{"formula": "HfGeSe(100)", "sg": "P4/nmm, tetragonal", "case": "11.1 Å thick", "xc": "PBEsol", "work function [eV]": 4.34}